First-principles data

a hydrogen-like model (on r2SCAN+rVV10's band mass) predicts that La on Ba's site in Ba3SiO in Pnma (remark: a hydrogen-like estimate) has a La's donor level below the conduction-band bottom of 0.00 eV and a defect's deepest level, from the nearer band edge of 0.00 eV.